wurtzite Al0.75Sc0.25N with Gd on 2.08% of the cation sites, stress-free, one quasi-random Al35Sc12GdN48 cell by HSE06 (remark: the same calculation in r2SCAN+rVV10 missed its lab check) -> electromechanical coupling kt² 15.9 %
wurtzite-structure GaN with 25% of its cation sites occupied by Sc, (0001) film, +2% biaxial strain, one Ga36Sc12N48 SQS by LDA (remark: not checked against measurements) -> electromechanical coupling kt² 14.6 %
wurtzite-structure AlN with 8.33% of its cation sites occupied by In, (0001) film, -1% biaxial strain, one Al44In4N48 SQS by r²SCAN+rVV10 (remark: this method missed its lab check) -> electromechanical coupling kt² 4.7 %
layer-ordered wurtzite AlN with Sc on 16.7% of cation sites, filling one basal plane after the next adjacent one, supercell of Al40Sc8N48, σij = 0 for all components by r²SCAN (remark: the same calculation in r2SCAN+rVV10 missed its lab check) -> electromechanical coupling kt² 7.3 %
wurtzite Al0.67Sc0.33N with In on 16.7% of the cation sites, stress-free, one quasi-random Al24Sc16In8N48 cell by HSE06 (remark: the same calculation in r2SCAN+rVV10 missed its lab check) -> electromechanical coupling kt² 17.1 %
wurtzite-structure AlN with 33.3% of its cation sites occupied by In, (0001) film, -1% biaxial strain, one Al32In16N48 SQS by PBEsol (remark: the same calculation in r2SCAN+rVV10 missed its lab check) -> electromechanical coupling kt² 3.9 %
wurtzite-structure AlN with 8.33% of its cation sites occupied by Gd, (0001) film, +2% biaxial strain, one Al44Gd4N48 SQS by r²SCAN+rVV10 (remark: this method missed its lab check) -> electromechanical coupling kt² 12.9 %
wurtzite-structure GaN with 8.33% of its cation sites occupied by Lu, (0001) film, +2% biaxial strain, one Ga44Lu4N48 SQS by LDA (remark: not checked against measurements) -> electromechanical coupling kt² 5.9 %
wurtzite-structure ZnO containing 4.17 at.% sodium and 4.17 at.% gallium relative to total cations, zero pressure, one Zn44Na2Ga2O48 SQS by PBEsol (remark: not checked against measurements) -> electromechanical coupling kt² 7.1 %
wurtzite-structure GaN with 16.7% of its cation sites occupied by Y, (0001) film, +3% biaxial strain, one Ga40Y8N48 SQS by LDA (remark: not checked against measurements) -> electromechanical coupling kt² 11.3 %
wurtzite-type GaN containing Ti at 12.5% of cation sites and charge-balancing cation vacancies at 4.17% of cation sites, zero pressure, one Ga40Ti6N48 SQS by r²SCAN (remark: not checked against measurements) -> electromechanical coupling kt² 2.4 %
layer-ordered wurtzite ZnO with Mg on 25% of cation sites, all in every second (0001) cation layer, supercell of Zn36Mg12O48, σij = 0 for all components by PBEsol (remark: not checked against measurements) -> electromechanical coupling kt² 10.0 %